Calculated properties

Calculations on gaseous BH2Br⁺ (doublet, cation of: bromoborane) with ωB97X-D3(BJ) yield a q_Hirshfeld(B) of 0.30 e, a partial charge per H atom (Hirshfeld) of 0.05 e, a q_Hirshfeld(Br) of 0.60 e, a Hirshfeld spin density on B of 0.06, a Hirshfeld spin density on each hydrogen atom of 0.07 and a Hirshfeld spin density on Br of 0.80.